Calculated properties

* Si$_4$Ti$_5$ [P4$_1$2$_1$2], Ge at infinite dilution: r2SCAN meta-GGA heat of solution of Ge -0.78 eV, heat of solution of Ge at saturation -0.01 eV, change of volume by one atom of Ge 1.9 Å³
* ordered Mg$_{0.25}$Zn$_{0.75}$O [Cm]: r2SCAN meta-GGA density 4.99 g/cm³, energy above competing phases 25 meV/atom, cohesive energy 4.11 eV/atom